HSE06 on r²SCAN geometries predicts that an H atom (neighbours Zn at 1.57 Å (which has 2 O), In at 2.26 Å (5 O); nearest O at 2.68 and 2.80 Å) at an O vacancy holding two H (charge 0; as two H on metals; the missing O was bonded to 1 In, 1 Ga and 1 Zn; nearest metals Ga at 1.7 Å, Zn at 1.8 Å, In at 2.7 Å, Zn at 2.8 Å and In at 3.5 Å) in a-InGaZnO4 at a low density of 5.24 g/cm³ (remark: such values missed their lab check, which had only other elements; a learned potential made the glass) has a ²H QCC (C_Q) of 0.076 MHz and an electric field gradient asymmetry parameter of 0.09.
ωB97M-V/SMD//B3LYP-D4 predicts that the fifth transition state in the aqueous cleavage of the Si-O bond of SiF3-OB(OH)3⁻ (a cluster model of borosilicate glass) by HF with H3O⁺ (3 further explicit waters, etchant at 1 mol/L, its parts already together, associative path; at this point: Si-O breaks) has a Wiberg bond order (WBO) of the silicon–oxygen bond to the leaving group of 0.07, a central Si atomic charge (IAO) of 2.04 e and an IAO charge on the leaving O of -0.75 e.
LAK ΔSCF on r²SCAN geometries predicts that an O atom (of a hydroxyl; neighbours Ga at 1.93 Å (which has 5 O), In at 2.19 Å (6 O); H at 1.001 Å; 1.0 Å from the defect) at interstitial H (charge -1; as a hydroxyl; nearest metals Ga at 2.3 Å, In at 2.5 Å, In at 2.7 Å, In at 2.9 Å and Zn at 3.2 Å) in amorphous In-Ga-Zn oxide (In:Ga:Zn = 2:2:1) (remark: a learned potential made the glass; metals trap two of the electrons, and in HSE06 such forms are almost never as stable as charge +1; without the cell's charged background, about 0.2 eV higher per unit of positive charge) has an O 1s core-level shift (CLS) from the mean O binding energy in the pristine film of 0.62 eV.
DFT (r2SCAN) gives a Ga atom (with a share of the trapped electrons; neighbours O at 1.78, 1.92 and 2.02 Å; nearest metal Ga at 2.34 Å; 3.4 Å from the defect) at interstitial H (charge -1; as a hydroxyl; nearest metals Ga at 2.5 Å, In at 2.7 Å, In at 3.0 Å, In at 3.0 Å and In at 3.3 Å) in a-In–Ga–Zn–O with cation ratio In:Ga:Zn = 3:1:1 (remark: not checked against measurements; a learned potential made the glass; it may ionize in a larger cell; metals trap two of the electrons, and in HSE06 such forms are almost never as stable as charge +1; includes a lasting rearrangement of the glass; without the cell's charged background, about 0.2 eV higher per unit of positive charge; with the core hole its sign may differ) a ΔEB(Ga 1s, initial state) with respect to the pristine-film Ga average of -0.26 eV and an initial-state Ga 1s core-level shift (CLS) from the same atom's binding energy in the pristine structure of -0.78 eV.
scalar-relativistic CCSD(T) predicts that a neutral Ni atom interacting with a neutral Os atom in vacuum (lowest state found, E(AB) − E(A) − E(B)) (remark: not checked against measurements; lacks spin-orbit coupling, which matters here; less sure, as one determinant describes the pair poorly) has a pair interaction energy at an interatomic distance of 1.6 Å of 5.557 eV, a pair interaction energy at an interatomic distance of 1.8 Å of 0.400 eV and a pair interaction energy at an interatomic distance of 2 Å of -1.380 eV.
PBEsol on r²SCAN geometries gives glide on (10-10) with slip vector 1/3[-12-10] in hexagonal Ti (titanium) (P63/mmc) (biaxially compressed by 2% in the plane) (remark: not checked against measurements; the true top may lie between two points) a γus (normal relaxation only) of 157 mJ/m².
r²SCAN+rVV10 on rescaled rev-vdW-DF2 geometries gives one Ag-for-Al substitution 1.1 Å deep in Al3Ti(110) with Al termination (remark: the same calculation in rev-vdW-DF2 missed its lab check on pure metals) an energy to replace one aluminum atom with silver using the elemental solids as reservoirs of 1.17 eV and an E_seg (vs. equivalent site 4.0 Å deep, negative when this site is preferred) of -0.44 eV.
PBE0-D3(BJ)//ωB97X-D3(BJ) gives gaseous Ga(iPr) (name: isopropylgallium) (remark: not checked against measurements) an adiabatic ionization energy (AIE) of 6.91 eV.
transition-state theory on rev-vdW-DF2//r²SCAN+rVV10 gives the reaction [C4H9O3P]H* + MoO2Cl2 → [C4H9O3P]MoO2Cl* + HCl at a full inhibitor layer of butylphosphonic acid (bound by BuPO3H2 + OH* → PC4H10O3* + H2O; 3.4 per nm²) on amorphous SiO2 with 4.1 OH per nm² (1.45 nm² cell, gas at 10 Pa) (remark: not checked against measurements; a chelated product may be lower; one patch of a glass that a learned potential made; the slab has a lower form; with estimated vibrations) a lg(k_rev/s⁻¹), T = 400 °C of 12.3.
scalar-relativistic PBE0 gives a neutral Si atom interacting with a neutral Ti atom in vacuum (lowest-energy state found, classical scattering from the repulsive branch, as a function of c.m. collision energy) (remark: not checked against measurements) a transport cross section at 100 eV of 3.16 Å², a transport cross section at 300 eV of 1.83 Å², a transport cross section at 1000 eV of 0.807 Å² and a transport cross section at 3000 eV of 0.359 Å².
transition-state theory on optB88-vdW//r²SCAN+rVV10 gives the reaction C4H4N* + H2 → pyrrole + H* at a full inhibitor layer of pyrrole (bound by pyrrole → C4H4N* + ½ H2; 4.6 per nm²) on bare Mo(110) (1.54 nm² cell, gas at 10 Pa) (remark: r2SCAN+rVV10 missed its lab check on layers' densities and losses) an Arrhenius-form activation energy for release of the gaseous product from the surface at 250 °C of 0.59 eV and a log10 of the first-order rate constant for desorption of the gaseous product in s⁻¹ at 250 °C of 9.9.
transition-state theory on optB88-vdW//r²SCAN+rVV10 predicts that Si2H6 adsorbed on Si(100)-(2×1) with Cl-Si-Si-Cl surface dimers (one Cl per dimer atom) (1.18 nm² periodic slab, gas held at 10 Pa) (remark: not checked against measurements; a lower, reacted state exists) has a log10 of the equilibrium fractional coverage of the molecular (non-dissociated) precursor state at 250 °C, ignoring its reactions of -8.2.
HSE06 on r²SCAN geometries predicts that an Mo atom dissolved interstitially in amorphous SiBCN with 8% H content (q = +2, midgap Fermi level, mean over the most stable site in each supercell) (remark: not checked against measurements; the glass is a bond-switching model; charge or spin leaves the guest in some cells; the guest binds to a flaw of the glass in some cells; the glass settled further in some cells) has an incorporation energy relative to an isolated Mo atom of -3.36 eV.
rev-vdW-DF2 predicts that Al/Ni-terminated NiAl(110) with adsorbed BO (remark: this method missed its lab check) has a formation energy E_f with respect to gaseous BH3, H2O and H2 of -1.85 eV.
one-shot HSE06 on r²SCAN+rVV10 orbitals and geometries gives a polar o-phase (Pca21) Hf0.5Zr0.5O2 (110) film with 8 layers of metal ions and vacuum on both sides (polar along c, Hf and Zr ordered in alternate layers, after adsorption of 1 HF on each face of the 37 Å² cell) (remark: not checked against measurements; sensitive to the arrangement of H; the k-mesh can miss a band edge) a χ (bulk CBM, two-surface average) of 2.52 eV.
r²SCAN+rVV10 predicts that TiO2 anatase (Imma phase under +0.5% (100) epitaxial strain) (remark: not checked against measurements) has an energy cost of straining the stress-free cell of 1.7 meV per formula unit and an average in-plane stress (tensile positive) of 1.5 GPa.